DFT results

| Compound | Case | Functional | Perpendicular kinetic energy E⊥ of Zn(SH) at 92.92 fs [eV] | Perpendicular kinetic energy E⊥ of Zn(SH) at 112.72 fs [eV] | Perpendicular kinetic energy E⊥ of Zn(SH) at 134.72 fs [eV] | Perpendicular kinetic energy E⊥ of Zn(SH) at 161.12 fs [eV] | Perpendicular kinetic energy E⊥ of Zn(SH) at 191.92 fs [eV] | Perpendicular kinetic energy E⊥ of Zn(SH) at 229.32 fs [eV] |
|---|---|---|---|---|---|---|---|---|
| zinc-blende ZnS(110), with one H2S for each top Zn, a third of them split into SH and H | recoil ejection of Zn(SH) from the surface, one run with Zn(SH) recoiling as a unit at an initial 10.83 eV along the outward normal, bound to the surface by 3 Zn–S bonds, its Zn starting 2.71 Å below the uppermost atom, 1.22 nm² supercell at 0 K | r2SCAN molecular dynamics | 4.03 | 3.06 | 2.25 | 1.59 | 1.08 | 0.73 |